Computed values

Th3P4-type zirconium(IV) nitride, ion: Cu, by: interstitial, directions: 1 by HSE06 (on a learned potential's structures, which DFT didn't relax again where its forces were small, with any size correction from that potential's own relaxations, and in HSE06's lattice) (remark: here with no correction for the supercell's size) => Em (Cu_i, lowest-barrier path, HSE06) 1.65 eV
protactinium pentafluoride (PaF5) [Cmcm, orthorhombic] by r2SCAN+rVV10 => magnetic moment per atom 0.0 Bohr magnetons per atom
MnSbZn [P21/m, monoclinic] by r²SCAN => magnetic moment per atom 0.0 Bohr magnetons per atom
Tl2SiO5 [Pnnm], (100) surface by r²SCAN => surface energy 0.6 J/m²